Calculated properties

LAK on r2SCAN geometries predicts that an In atom (neighbours O at 2.11, 2.12, 2.13 and 2.27 Å; nearest metal Zn at 3.04 Å; 2.05 Å from the defect) with the most spin in its sphere at an O vacancy (charge +1; the missing O was bonded to 1 In and 3 Zn; nearest metals Zn at 2.0 Å, In at 2.1 Å, Zn at 2.2 Å, Zn at 2.5 Å and Zn at 3.4 Å) in non-crystalline InGaZnO4 (remark: a learned potential made the glass; it may ionize in a larger cell; this form is never the stable one in HSE06) has a net s spin on the atom (in its PAW sphere) of 0.096 electrons, a net p spin on the atom (in its PAW sphere) of 0.058 electrons and a net d spin on the atom (in its PAW sphere) of 0.005 electrons.